Q: What does r²SCAN+SOC give for Al3Cu4Ti (space group I4/mmm)?
A: The ΔE_f is -0.2 eV per atom.